First-principles data

* barium chlorapatite (Ba5ClO12P3): r2SCAN mean Bader charge (Ba) 1.66 e, mean Bader charge (P) 3.85 e, mean Bader charge (O) -1.59 e, mean Bader charge (Cl) -0.81 e
* PPdPr (P63/mmc): r2SCAN unscreened plasma energy of free electrons 2.75 eV, least unscreened plasma energy over polarisations 1.62 eV, lowest plasmon 15.04 eV, sunlight absorbed by an opaque piece 56 %, daylight through a 10 nm film 32 %, width of hyperbolic range 0.23 eV
* F12K2NiPd3 (P1): r2SCAN+U nearest neighbours (Pd–F) 1.94 Å, nearest neighbours (Ni–F) 1.98 Å, nearest neighbours (K–F) 2.66 Å
* Cu9In2Ti (R-3m): r2SCAN mean Bader basin volume (Ti) 12.3 Å³, mean Bader basin volume (Cu) 13.1 Å³, mean Bader basin volume (In) 17.9 Å³
* Cs2Sr2AsP (P4mm): r2SCAN+rVV10 volume 39.3 Å³/atom
* Ge2La5Sb2 (Cmce): r2SCAN+rVV10 states at the Fermi level per eV per atom of its element (La 5d) 1.12, states at the Fermi level per eV per atom of its element (La 4f) 0.075, states at the Fermi level per eV per atom of its element (Ge 4s) 0.005, states at the Fermi level per eV per atom of its element (Ge 4p) 0.10, states at the Fermi level per eV per atom of its element (Sb 5s) 0.009, states at the Fermi level per eV per atom of its element (Sb 5p) 0.085
* YZnZr2 (P4mm): r2SCAN formation energy -0.11 eV/atom
* As4BaRh6 (P-6m2): r2SCAN mean Bader basin volume (Ba) 21.0 Å³, mean Bader basin volume (Rh) 16.1 Å³, mean Bader basin volume (As) 15.4 Å³
* CsGdMgTe3 (Cmcm): r2SCAN+rVV10 mean Bader charge (Cs) 0.79 e, mean Bader charge (Gd) 1.77 e, mean Bader charge (Mg) 1.59 e, mean Bader charge (Te) -1.38 e
* GeNSnY4 (Cmcm), 119Sn Mössbauer spectroscopy: r2SCAN isomer shift against CaSnO3 or SnO2 (Sn) 1.72 mm/s, quadrupole splitting (Sn) 0.51 mm/s, field gradient Vzz (Sn) -6.10 ×10²¹ V/m², field gradient's asymmetry (Sn) 0.06
* La2Si3Zn5 (P-4m2): r2SCAN states at the Fermi level 0.31 per eV per atom
* Sr2RuRhGe2 (P-4m2): r2SCAN volume 23.1 Å³/atom
* B2MgO6Si (R-3): r2SCAN electron mass (in the ab plane) 0.98 m_e, electron mass (along c) 2.9 m_e
* C12H11N3O2 (P-1): r2SCAN+rVV10 gap slope with pressure -53.5 meV/GPa, calculated gap slope with log volume 0.59 eV, calculated least direct gap slope with log volume 0.68 eV, hydrostatic bulk modulus 11.1 GPa
* CaB5O8(OH)·H2O (P21/c): r2SCAN+rVV10 elastic constant (C44) 10.8 GPa, elastic constant (C55) 69.8 GPa, elastic constant (C66) 22.2 GPa, elastic constant (C15) -2.5 GPa, elastic constant (C25) 7.6 GPa, elastic constant (C35) 3.1 GPa
* LiAgInF5 (C2/c): r2SCAN calculated band gap 2.57 eV